Calculated properties

formula & space group & case & functional & result \\
\hline
Ti₅Te₂Se₂ & C2/m, No. 12 & -1.2% (100) biaxial strain & PET-OMAD-S (machine-learned potential) & average volume per atom 19 Å³ per atom \\
Nb3AsP2 & C2 & +2.4% biaxial strain in the (100) plane & r²SCAN+rVV10 & E(ε) − E(0) 20.21 meV/atom; average in-plane normal stress (+ tensile, − compressive) 8.013 GPa \\
CoBr₂ & - & free-standing 2D crystal, in-plane ε_xx = ε_yy = +3% & MS2 & conduction band minimum below the vacuum level 5.1 eV \\
RuNiGa₂ & P4/mmm, No. 123 & +1.5% [100]/[001] shear strain & LDA & N(E_F) 0.350 states/eV per atom; average v_F 5.476 10⁵ m/s; E(ε) − E(0) 0.821 meV/atom; shear stress component 1.401 GPa \\